Computed values

crystal, symmetry, theory, result
CsTl₂PaBr₈, P2/m, r2SCAN+rVV10 shifted to the HSE06 gap, long-wavelength refractive index 1.96; ε_inf 3.85; real refractive index (589 nm) 2.08; optical anisotropy Δn in the long-wavelength limit 0.084; optical birefringence at 589 nm 0.132; photon energy at which the direct absorption coefficient reaches 1 μm⁻¹ 2.49 eV
pseudolyonsite (Cu₃V₂O₈), -, r2SCAN shifted to the HSE06 gap, long-wavelength refractive index 2.20; ε_inf 4.85; real refractive index (589 nm) 2.29; optical anisotropy Δn in the long-wavelength limit 0.160; optical birefringence at 589 nm 0.176; Abbe number (ν_d) 17